Computed values

Task: estimate the HSE06 result for the carbon interstitial (C_i) in Si (in its lowest form at each charge).
Answer: Ω_rel at q = 0 7.8 Å^3, min. slope of formation energy vs. (001) biaxial tensile strain across orientational variants of the defect, charge 0 -150 meV/%, upper bound over defect orientations of the formation energy change per unit tensile biaxial strain in the (001) plane, defect charge 0 119 meV/%, strain derivative of the defect formation energy for uniaxial stress along [110] (tensile strain positive), charge state 0, minimum over defect orientations -70 meV/% and strain sensitivity of the defect formation energy under [110] uniaxial tensile stress, signed maximum over orientations (q = 0) 105 meV/%